Relaxed structures from a DFT study of these cases:
- bulk polar (Pca21) ZrO2; stress-free
- bulk bcc W; stress-free
- a shorted capacitor of polar (Pca21) ZrO2 (001) between W(110) electrodes; 8 cation planes thick, bcc W strained to fit the film, abrupt single-domain model

They can include metastable forms, forms that only their symmetry keeps from distorting, and reference structures, such as a clean host or a free molecule. Many lattices were held, and may come from another functional. Learned potentials proposed many of the starting structures, and made any amorphous part.

A periodic stack of film and electrode (3 N, 93 O, 55 W and 48 Zr atoms), relaxed in r2SCAN+rVV10 with its third lattice vector free:
199
Lattice="5.2694 0 0 0 15.1772 0 -2.0676 4.27 31.7788" pbc="T T T"
O 3.362 6.073 0.648
O 3.453 1.009 0.748
O 0.721 6.643 0.699
O 0.793 11.668 0.75
O 0.812 1.548 0.754
O 3.4 11.144 0.822
O 4.004 3.607 1.108
O 1.353 4.051 1.064
O 3.956 8.65 1.154
O 1.325 9.101 1.188
O 4.045 13.717 1.183
O 1.427 14.14 1.166
Zr 0.092 2.619 2.44
Zr 2.717 5.024 2.412
Zr 0.084 7.695 2.46
Zr 2.717 10.052 2.495
Zr 0.123 12.702 2.471
Zr 2.758 15.129 2.475
O 4.512 0.969 3.244
O 1.867 1.62 3.222
O 4.485 6.004 3.174
O 1.856 6.678 3.197
O 4.505 11.057 3.253
O 1.87 11.72 3.264
O 3.763 3.646 3.684
O 1.134 3.995 3.675
O 3.78 8.681 3.728
O 1.141 9.041 3.737
O 3.786 13.758 3.733
O 1.151 14.104 3.721
Zr 2.42 2.634 4.995
Zr -0.227 4.994 4.98
Zr 2.408 7.683 5.014
Zr -0.218 10.051 5.032
Zr 2.424 12.754 5.026
Zr -0.208 15.106 5.017
O 3.29 0.95 5.749
O 3.28 5.988 5.719
O 0.635 6.686 5.718
O 0.663 1.624 5.753
O 3.287 11.054 5.757
O 0.651 11.745 5.758
O 3.999 3.625 6.256
O 1.36 4.006 6.257
O 3.989 8.673 6.281
O 1.358 9.053 6.279
O 3.999 13.749 6.282
O 1.364 14.123 6.275
Zr 0.104 2.642 7.544
Zr 2.74 4.995 7.543
Zr 0.102 7.681 7.553
Zr 2.736 10.044 7.556
Zr 0.099 12.745 7.557
Zr 2.731 15.125 7.552
O 1.886 6.699 8.242
O 1.857 1.632 8.303
O 4.514 5.976 8.255
O 4.503 11.049 8.284
O 1.879 11.753 8.264
O 4.501 16.13 8.286
O 3.791 3.62 8.822
O 1.157 4.006 8.83
O 3.795 8.674 8.826
O 1.159 9.059 8.818
O 3.788 13.756 8.817
O 1.15 14.124 8.809
Zr 2.405 2.656 10.105
Zr -0.236 4.992 10.104
Zr 2.405 7.683 10.098
Zr -0.229 10.028 10.097
Zr 2.42 12.743 10.073
Zr -0.22 15.126 10.085
O 0.609 6.719 10.746
O 3.246 5.952 10.772
O 3.282 11.056 10.829
O 0.635 11.758 10.765
O 3.273 16.129 10.824
O 0.659 1.619 10.878
O 1.36 14.114 11.329
O 3.979 3.604 11.389
O 1.346 4.006 11.406
O 3.977 8.664 11.365
O 1.346 9.073 11.359
O 3.985 13.766 11.355
Zr 0.112 7.664 12.632
Zr 2.751 10.022 12.647
Zr 0.085 12.723 12.565
Zr 2.696 15.129 12.607
Zr 0.11 2.659 12.664
Zr 2.771 5.006 12.668
O -0.686 5.9 13.238
O 1.941 6.762 13.209
O -0.732 11.029 13.316
O 1.853 11.741 13.321
O -0.79 16.116 13.369
O 1.84 16.788 13.474
O 1.121 14.087 13.842
O 3.831 8.639 13.903
O 1.184 9.075 13.896
O 3.752 13.736 13.906
O 3.838 3.581 13.974
O 1.188 4.026 13.983
Zr 2.365 12.672 15.141
Zr -0.281 15.042 15.101
Zr 2.369 2.746 15.241
Zr 2.375 7.702 15.153
Zr -0.236 10.016 15.164
Zr -0.253 5.01 15.255
O 3.168 5.902 15.62
O 0.574 6.773 15.616
O 3.228 10.943 15.669
O 0.651 11.667 16.08
O 3.605 16.391 16.064
O 0.957 16.52 16.091
O 1.199 14.064 16.315
O 3.947 8.617 16.458
O 1.27 9.094 16.461
O 3.797 13.822 16.464
O 3.845 3.679 16.569
O 1.193 3.91 16.593
Zr 2.369 15.36 17.539
Zr 0.005 12.879 17.636
Zr -0.264 17.455 17.571
Zr 2.688 5.109 17.669
Zr 0.131 7.71 17.683
Zr 2.797 9.842 17.713
O -0.54 5.799 17.955
O 2.097 7.037 17.954
O 3.814 11.512 18.1
N -1.137 15.561 18.759
N 1.406 16.921 18.848
N 1.633 13.914 18.911
W -0.333 5.74 20.028
W 2.122 7.25 20.052
W -1.288 11.358 20.105
W 0.557 15.433 20.11
W 3.13 17.002 20.1
W 0.398 3.068 20.245
W -0.867 8.6 20.218
W 3.401 14.105 20.203
W 1.475 9.932 20.254
W 1.072 12.577 20.331
W 2.696 4.463 20.359
W 0.653 7.824 22.349
W 2.091 14.805 22.348
W -1.225 3.738 22.416
W 1.142 5.15 22.393
W 3.541 6.506 22.37
W 3.038 9.243 22.364
W 0.163 10.597 22.424
W 2.573 11.999 22.397
W -0.325 13.4 22.373
W -0.785 16.155 22.377
W 1.616 17.507 22.403
W 1.135 12.706 24.545
W 2.555 4.411 24.598
W -0.329 5.803 24.578
W 2.089 7.187 24.569
W -0.784 8.542 24.57
W 1.611 9.921 24.568
W -1.255 11.305 24.572
W 3.523 14.088 24.572
W 0.641 15.455 24.601
W 3.043 16.825 24.608
W 0.174 18.215 24.61
W 0.202 10.614 26.735
W 2.608 11.984 26.738
W -1.327 3.717 26.815
W 1.076 5.113 26.793
W 3.506 6.489 26.768
W 0.644 7.858 26.791
W 3.058 9.232 26.812
W -0.288 13.366 26.753
W 2.091 14.747 26.775
W -0.781 16.158 26.827
W 1.574 17.494 26.86
W 1.169 12.568 28.825
W -1.617 14.089 28.848
W 2.377 4.483 28.895
W -0.72 8.695 28.934
W 1.627 10.003 28.916
W -0.536 5.835 28.974
W 2.017 7.057 29.015
W -1.282 11.296 28.999
W 0.809 15.308 29.046
W 3.068 16.629 29.046
W 0.042 18.282 28.962
O -1.404 7.385 30.333
O 1.23 8.474 30.394
O -1.478 12.822 30.517
O 1.098 13.717 30.545
O 1.494 18.607 30.477
O -1.248 17.718 30.56
Zr 0.37 6.849 31.728
Zr 2.952 9.319 31.694
Zr 0.292 12.022 31.695
Zr 2.928 14.368 31.749
Zr 0.438 17 31.721
Zr 3.073 19.353 31.769

A periodic stack of film and electrode (3 N, 93 O, 55 W and 48 Zr atoms), relaxed in r2SCAN+rVV10 with its third lattice vector free:
199
Lattice="5.2694 0 0 0 15.1772 0 2.5963 7.3096 31.8311" pbc="T T T"
Zr 2.615 12.719 0.001
Zr 5.146 15.095 0.026
Zr 2.423 7.747 0.067
O 0.784 11.731 0.566
O 3.414 0.916 0.681
O 0.778 1.599 0.729
O 3.417 6.044 0.743
O 0.76 6.614 0.729
O 3.451 11.097 0.78
O 1.391 4.016 1.072
O 1.466 14.086 1.136
O 4.028 3.561 1.154
O 4.01 8.639 1.202
O 1.356 9.137 1.218
O 4.083 13.715 1.233
Zr 5.434 2.596 2.482
Zr 2.776 4.98 2.467
Zr 5.41 7.651 2.517
Zr 2.807 10.022 2.543
Zr 5.453 12.68 2.467
Zr 2.805 15.087 2.5
O 4.573 0.904 3.193
O 1.939 1.612 3.196
O 4.549 5.961 3.216
O 1.929 6.679 3.195
O 4.596 11.008 3.216
O 1.95 11.73 3.18
O 3.843 3.598 3.72
O 1.213 3.987 3.703
O 3.86 13.705 3.745
O 1.217 14.087 3.711
O 3.863 8.641 3.763
O 1.226 9.029 3.762
Zr 2.475 2.602 5.028
Zr 5.097 4.954 5.034
Zr 2.481 12.725 5.037
Zr 5.111 15.072 5.03
Zr 2.468 7.652 5.055
Zr 5.115 10.014 5.062
O 0.696 1.616 5.708
O 3.327 5.939 5.726
O 0.688 6.67 5.715
O 3.323 10.998 5.706
O 0.699 11.736 5.714
O 3.331 16.064 5.706
O 4.042 3.574 6.285
O 1.408 3.98 6.279
O 4.04 8.634 6.301
O 1.407 9.033 6.301
O 4.045 13.698 6.286
O 1.411 14.102 6.275
Zr 5.443 2.602 7.573
Zr 2.803 4.948 7.581
Zr 5.433 7.65 7.585
Zr 2.801 10.011 7.581
Zr 5.439 12.72 7.572
Zr 2.804 15.081 7.571
O 4.585 5.927 8.246
O 1.954 6.677 8.237
O 4.59 10.992 8.229
O 1.955 11.742 8.232
O 4.59 16.056 8.231
O 1.953 16.801 8.242
O 3.874 3.569 8.838
O 1.238 3.982 8.841
O 3.868 8.632 8.836
O 1.235 9.036 8.832
O 3.872 13.698 8.824
O 1.236 14.103 8.82
Zr 2.466 2.61 10.126
Zr 5.098 4.946 10.125
Zr 2.465 7.651 10.114
Zr 5.102 10.01 10.107
Zr 2.471 12.724 10.1
Zr 5.107 15.084 10.106
O 5.937 6.692 10.746
O 5.944 11.752 10.743
O 3.31 16.046 10.749
O 3.308 5.916 10.764
O 3.311 10.987 10.752
O 5.948 16.815 10.769
O 4.029 3.564 11.391
O 1.393 3.991 11.404
O 4.029 8.629 11.368
O 1.391 9.042 11.366
O 4.03 13.698 11.361
O 1.401 14.107 11.355
Zr 5.437 7.648 12.64
Zr 2.804 10.003 12.629
Zr 5.435 12.722 12.615
Zr 2.806 15.087 12.633
Zr 2.821 4.961 12.669
Zr 5.455 17.787 12.67
O 4.634 5.883 13.247
O 1.991 6.728 13.229
O 1.956 11.752 13.249
O 4.628 16.015 13.24
O 4.595 10.981 13.256
O 1.995 16.843 13.266
O 3.914 3.553 13.944
O 3.876 8.619 13.903
O 1.24 9.059 13.907
O 3.886 13.678 13.911
O 1.253 14.104 13.884
O 1.28 4.011 13.981
Zr 2.45 12.669 15.134
Zr 5.1 15.043 15.132
Zr 5.097 4.961 15.203
Zr 2.426 7.704 15.158
Zr 5.072 10.026 15.157
Zr 2.471 17.807 15.204
O 3.27 5.923 15.663
O 5.919 6.73 15.664
O 3.252 10.93 15.731
O 3.345 16.044 15.713
O 5.954 16.822 15.706
O 5.901 11.746 15.781
O 1.372 14.002 16.424
O 3.983 8.604 16.471
O 6.562 9.108 16.489
O 3.956 13.729 16.496
O 3.958 18.822 16.502
O 6.598 3.934 16.64
Zr 2.776 5.116 17.628
Zr 2.716 15.073 17.643
Zr 5.293 17.648 17.635
Zr 5.441 7.686 17.668
Zr 2.841 9.853 17.728
Zr 5.379 12.781 17.684
O 4.778 5.778 18.016
O 2.134 7.031 17.978
O 6.028 15.78 18.086
O 3.339 16.956 18.141
O 4.165 11.275 18.187
O 6.779 11.366 18.589
W 4.906 5.755 20.061
W 2.136 7.26 20.066
W 5.995 15.472 20.089
W 3.202 16.929 20.147
W 6.808 9.957 20.245
W 4.092 11.372 20.234
W 6.61 12.751 20.234
W 4.462 8.603 20.257
W 3.666 14.117 20.263
W 5.527 18.289 20.406
W 2.598 19.635 20.387
W 6.446 5.201 22.433
W 3.574 6.546 22.406
W 5.963 7.881 22.368
W 3.077 9.277 22.403
W 5.498 10.672 22.405
W 2.629 12.036 22.419
W 5.054 13.436 22.401
W 2.169 14.823 22.378
W 4.556 16.179 22.411
W 6.942 17.531 22.436
W 4.058 18.964 22.447
W 5.005 5.851 24.602
W 2.135 7.23 24.608
W 4.542 8.608 24.611
W 6.926 9.962 24.606
W 4.065 11.349 24.615
W 6.471 12.732 24.597
W 3.598 14.11 24.585
W 5.989 15.481 24.589
W 3.11 16.878 24.592
W 5.487 18.261 24.627
W 2.599 19.643 24.618
W 3.557 6.503 26.79
W 5.954 7.895 26.811
W 3.092 9.284 26.817
W 5.518 10.673 26.824
W 2.642 12.013 26.809
W 5.006 13.394 26.805
W 7.435 14.774 26.769
W 4.543 16.169 26.787
W 6.922 17.592 26.796
W 4.046 18.965 26.834
W 6.434 20.312 26.842
W 6 15.506 28.789
W 4.525 8.589 28.929
W 3.139 16.888 28.87
W 7.425 7.211 28.955
W 6.501 12.749 28.988
W 3.484 14.065 29.015
W 5.47 18.175 29.041
W 4.965 20.96 29.024
W 6.931 9.972 29.056
W 4.081 11.238 29.068
W 2.499 19.52 29.102
O 5.298 14.067 30.097
N 3.889 7.177 30.215
N 5.885 11.355 30.337
N 6.66 21.01 30.32
O 3.288 15.728 30.571
O 5.865 16.637 30.588
Zr 5.088 9.875 31.785
Zr 7.631 12.294 31.81
Zr 7.66 17.351 31.763
